r2SCAN+rVV10 shifted to the HSE06 gap predicts that C22H28I4N4O2PtS2 (No. 2) has a refractive index at long wavelengths of 2.07, an electronic permittivity of 4.30, a refractive index at 589 nm of 2.35, a birefringence at long wavelengths of 0.547, a birefringence at 589 nm of 1.001 and an onset of direct absorption at 1 per μm of 2.55 eV.

r2SCAN shifted to the HSE06 gap gives Ce2N2Se (P-3m1) a refractive index at long wavelengths of 3.17, an electronic permittivity of 10.0, a refractive index at 589 nm of 4.32, a birefringence at long wavelengths of 0.091, a birefringence at 589 nm of 0.073 and an onset of direct absorption at 1 per μm of 2.13 eV.

r2SCAN+rVV10 shifted to the HSE06 gap gives Tl3LaY2Te6 (thallium lanthanum yttrium telluride) (No. 12) a refractive index at long wavelengths of 2.93, an electronic permittivity of 8.58, a refractive index at 589 nm of 3.36, a birefringence at long wavelengths of 0.054, a birefringence at 589 nm of 0.058 and an onset of direct absorption at 1 per μm of 2.42 eV.

r2SCAN+rVV10 shifted to the HSE06 gap predicts that the Cs-Hf-Bi compound Cs2HfBi2 (No. 72) has a refractive index at long wavelengths of 2.81, an electronic permittivity of 7.90, a refractive index at 589 nm of 2.90, a birefringence at long wavelengths of 0.871, a birefringence at 589 nm of 0.734 and an onset of direct absorption at 1 per μm of 0.93 eV.

r2SCAN shifted to the HSE06 gap predicts that Mg2PaOsO8 (magnesium protactinium osmium oxide) (No. 65) has a refractive index at long wavelengths of 2.48, an electronic permittivity of 6.16, a refractive index at 589 nm of 2.79, a birefringence at long wavelengths of 0.487, a birefringence at 589 nm of 1.498 and an onset of direct absorption at 1 per μm of 1.86 eV.

r2SCAN+rVV10 shifted to the HSE06 gap gives C16H15N3O4 (No. 2) a refractive index at long wavelengths of 1.83, an electronic permittivity of 3.34, a refractive index at 589 nm of 1.90, a birefringence at long wavelengths of 0.503, a birefringence at 589 nm of 0.619 and a Abbe number of 13.

r2SCAN+rVV10 shifted to the HSE06 gap gives Rb2CuVSe4 (Fddd) a refractive index at long wavelengths of 2.41, an electronic permittivity of 5.80, a refractive index at 589 nm of 2.89, a birefringence at long wavelengths of 0.275, a birefringence at 589 nm of 0.505 and an onset of direct absorption at 1 per μm of 2.23 eV.

r2SCAN shifted to the HSE06 gap predicts that Ca2HoTaO6 (P21/c) has a refractive index at long wavelengths of 1.96, an electronic permittivity of 3.86, a refractive index at 589 nm of 2.00, a birefringence at long wavelengths of 0.019, a birefringence at 589 nm of 0.021 and a Abbe number of 39.